Formula & Space group & Functional & CIE 1976 lightness & Colour parameter a* & CIE 1976 b* coordinate & C* value in CIELAB color space \\
\hline
intermetallic NdNiIn4 & Cmcm, orthorhombic & r2SCAN meta-GGA & 82 & -1 & 0.00 & 1 \\
Sc2RuGa3 & R-3m & r2SCAN meta-GGA & 75 & 0.00 & 2 & 2 \\
copper aluminum silicide Cu5Al2Si & I4/mmm, tetragonal & r2SCAN meta-GGA & 87 & 0.00 & 12 & 12 \\
Mg4Pd2PtAg & R-3m & r2SCAN meta-GGA & 84 & 7 & 6 & 9 \\
La6CS5 & C2/m, monoclinic & r2SCAN meta-GGA & 46 & 7 & -2 & 7 \\
intermetallic NiCuZn2 & Cmmm, orthorhombic & r2SCAN meta-GGA & 80 & 2 & 5 & 6 \\
strontium iridium silicide Sr2IrSi2 & C2/m, monoclinic & r2SCAN meta-GGA & 71 & -1 & 1 & 2 \\
Sc4AsSe3 & I4/mmm & r2SCAN meta-GGA & 45 & 9 & -15 & 17 \\
intermetallic Ca3Ni3Zn & Cmcm, orthorhombic & r2SCAN meta-GGA & 77 & 1 & 0.00 & 1 \\
Y4SnSe2S & Imma & r²SCAN+rVV10 & 64 & 1 & -2 & 2 \\
intermetallic Y2PdAu & P4/mmm, tetragonal & r2SCAN meta-GGA & 69 & 10 & 15 & 18 \\
intermetallic La2MgHf & P4/mmm, tetragonal & r2SCAN meta-GGA & 86 & 0.00 & 5 & 5 \\
rubidium cobalt arsenide RbCo2As2 & I4/mmm, tetragonal & r2SCAN meta-GGA & 68 & 12 & 2 & 12 \\
Ba2Pt3 & Cmce & r2SCAN meta-GGA & 72 & -1 & 0.00 & 1 \\
intermetallic Ti4Rh5Cu & P4/mmm, tetragonal & r2SCAN meta-GGA & 76 & 1 & -2 & 2 \\
hafnium ruthenium germanide HfRuGe & P-62m, hexagonal & r2SCAN meta-GGA & 76 & 0.00 & 1 & 1 \\
NbPtSe4 & Cm & r²SCAN+rVV10 & 67 & 4 & -5 & 6 \\
La2Rh6SnB & R-3m & r2SCAN meta-GGA & 80 & 3 & 9 & 9 \\
intermetallic TiIrAl & P63/mmc, hexagonal & r2SCAN meta-GGA & 81 & 2 & 2 & 3 \\
intermetallic RuIrZnGa & F-43m, cubic & r2SCAN meta-GGA & 67 & 0.00 & -6 & 6 \\
TaNb3Mn4 & P4/mmm & r2SCAN meta-GGA & 83 & -1 & 1 & 1 \\
Sc4AuSiN & Cmcm & r2SCAN meta-GGA & 75 & -3 & 3 & 4 \\
LaPtGa & P-6m2 & r2SCAN meta-GGA & 75 & 11 & 4 & 12 \\
BaSrIrO4 & I4mm & r2SCAN meta-GGA & 47 & -2 & 1 & 2 \\
Ba3Au2Sn2 & C2/m & r2SCAN meta-GGA & 71 & -2 & 4 & 5 \\
intermetallic HfRhIrIn & F-43m, cubic & r2SCAN meta-GGA & 71 & 9 & 2 & 9 \\
intermetallic SrPd5Sn3 & Cmcm, orthorhombic & r2SCAN meta-GGA & 81 & 0.00 & 6 & 6 \\
lanthanum platinum germanide LaPt4Ge12 & Im-3, cubic & r2SCAN meta-GGA & 75 & 0.00 & -5 & 5 \\
intermetallic Pd4Zn2GaSn & P4/mmm, tetragonal & r2SCAN meta-GGA & 72 & 19 & 7 & 21 \\
ErFe6Ge6 & P6/mmm & r2SCAN meta-GGA & 76 & -1 & 4 & 4 \\
intermetallic ScMgCuAg & F-43m, cubic & r2SCAN meta-GGA & 75 & 0.00 & 7 & 7 \\
Ba5PdAu4 & P4/mmm & r2SCAN meta-GGA & 70 & -4 & 4 & 5 \\